DFT results

When gaseous [BCl2(SMe)]2 is calculated with PBE0-D3(BJ), the coordination bond length B-Cl, central atom to ligand is 1.798 Å, the coordination bond length B-S, central atom to ligand is 1.978 Å, the q(B) of the central atom, IAO is -0.07 e, the Q_Bader of the central B is 1.79 e and the separation of the two central atoms is 2.644 Å.

When gaseous [BCl3]2 is calculated with PBE0-D3(BJ), the coordination bond length B-Cl, central atom to ligand is 1.735 Å, the q(B) of the central atom, IAO is 0.13 e, the Q_Bader of the central B is 2.07 e and the separation of the two central atoms is 3.876 Å.